DFT results

## amorphous InGaZnO4 (cooled at 270 K/ps), In atom (bonded to 4 O; 3.52 Å from the defect) at an O vacancy (charge 0; the missing O was bonded to 2 In, 1 Ga and 1 Zn; nearest metals Zn at 1.8 Å, In at 1.9 Å, In at 2.7 Å, Ga at 3.3 Å and Ga at 3.5 Å)
r²SCAN results
remark: not checked against measurements; a learned potential made the glass; includes a lasting rearrangement of the glass; with the core hole its sign may differ
In 1s binding energy shift in the initial-state approximation, relative to the In mean in the pristine film: -0.03 eV
In 1s binding energy shift without final-state effects, relative to the same atom in the absence of the defect: -0.08 eV

## amorphous In-Ga oxide (In:Ga = 3:1), In atom (with a share of the trapped electrons; neighbours O at 2.10, 2.24, 2.28, 2.31 and 2.35 Å; nearest metal Ga at 2.83 Å; 1.9 Å from the defect) at an O vacancy (charge 0; the missing O was bonded to 2 In and 2 Ga; nearest metals Ga at 1.8 Å, In at 1.9 Å, Ga at 2.2 Å, In at 2.7 Å and Ga at 3.3 Å)
r²SCAN results
remark: not checked against measurements; a learned potential made the glass; it may ionize in a larger cell; with the core hole its sign may differ
In 1s binding energy shift in the initial-state approximation, relative to the In mean in the pristine film: 0.14 eV
In 1s binding energy shift without final-state effects, relative to the same atom in the absence of the defect: 0.28 eV

## amorphous In<sub>2</sub>O<sub>3</sub>, In atom (bonded to 5 O; 2.90 Å from the defect) at interstitial H (charge +1; as a hydroxyl; nearest metals In at 2.7 Å, In at 2.7 Å, In at 2.7 Å, In at 2.8 Å and In at 2.9 Å)
r²SCAN results
remark: not checked against measurements; a learned potential made the glass; without the cell's charged background, about 0.2 eV higher per unit of positive charge; with the core hole its sign may differ
In 1s binding energy shift in the initial-state approximation, relative to the In mean in the pristine film: 0.10 eV
In 1s binding energy shift without final-state effects, relative to the same atom in the absence of the defect: 0.08 eV

## amorphous In-Ga-O with In:Ga = 1:1, In atom (bonded to 6 O; 2.07 Å from the defect) at an O vacancy (charge +2; the missing O was bonded to 4 In; nearest metals In at 2.1 Å, In at 2.2 Å, In at 2.5 Å, In at 2.7 Å and Ga at 3.7 Å)
r²SCAN results
remark: not checked against measurements; a learned potential made the glass; without the cell's charged background, about 0.2 eV higher per unit of positive charge; with the core hole its sign may differ
In 1s binding energy shift in the initial-state approximation, relative to the In mean in the pristine film: -0.32 eV
In 1s binding energy shift without final-state effects, relative to the same atom in the absence of the defect: -0.18 eV